formula  symmetry  functional  formation energy [eV/atom]
Ti2Si3  P63/mmc  PET-OMat-S (machine-learned potential)  -0.38